Calculated properties

Within HSE06+D3, Lu₂ZnSe₄ (Fd3̄m, #227) is found to have a magnetic moment of 0.00 μB/atom.
Within r2SCAN+rVV10, CaVP₂Se₆ (P1̄, #2) is found to have a largest atomic moment of 2.34 μB, a magnetisation of 0.00 T and a lead of parallel spins over the best other order of -109 meV per magnetic atom.
Within r2SCAN, Ta2OsAl (F-43m) (no spin) is found to have a computed band gap of 0.00 eV.
Within r2SCAN, Rb₂PtHg (Fm3̄m, #225) is found to have a density of 7.09 g/cm³ and a cohesive energy of 1.93 eV/atom.
Within HSE06, rhombohedral perovskite LaCrO₃ is found to have a narrowing of the HSE06 gap on aligning the spins of 0.87 eV and a HSE06 gap with parallel spins of 3.60 eV.
Within the RPA on formation and cohesion (on PBEsol's orbitals), LaB₂N₃ (Cmc2₁, #36) is found to have a formation energy by the RPA of -1.27 eV per atom.
Within r2SCAN, LaAu₄Sb₂ (R3̄m, #166) is found to have a computed band gap of 0.00 eV.
Within r2SCAN+U, K₃Cr₄O₁₂ (R3, #146) is found to have a density of 2.86 g/cm³ and an energy above competing phases of 43 meV/atom.
Within PBE, Li5Sr2Ni2N4 (I4/mmm) is found to have a volume of 15.9 Å³/atom.
Within r2SCAN+rVV10, ThNI (P3̄m1, #164) is found to have a volume of 27.7 Å³/atom.
vacancy-ordered double perovskite Cs₂WCl₆ was studied in r2SCAN+U+rVV10, where its magnetic moment equals 0.00 μB/atom.
ZrPS (P4/nmm, #129) was studied in r2SCAN, where its density equals 5.02 g/cm³, its energy above competing phases equals 67 meV/atom, its cohesive energy equals 5.42 eV/atom and its states at Fermi level equals 0.32 per eV per atom.
Within r2SCAN+D4, PHSF₂ (P2₁/c, #14) is found to have a lattice energy of 45.7 kJ/mol.
Within r2SCAN0, BaZnF4 (Cmc21) is found to have a magnetic moment of 0.00 μB/atom.
NaAgThS₃ (C2/m, #12) was studied in r2SCAN+rVV10, where its density equals 5.55 g/cm³, its energy above competing phases equals 52 meV/atom and its cohesive energy equals 4.83 eV/atom.
POBr3 (Pnma) was studied in r2SCAN+D4, where its computed least direct gap equals 3.62 eV.